{"compound": "GaN", "system": "N_i–Ge_Ga center, charge +1, spin 1/2, about C1 symmetry, nucleus: Ga with 4 N at 1.91 to 1.94 Å, 2.64 Å from the atom with the most spin", "method": "PBEsol on HSE06 geometries", "e²qQ/h for ⁶⁹Ga [MHz]": 27.9, "integrated spin magnetization in the atom's Voronoi volume [electrons]": 0.017}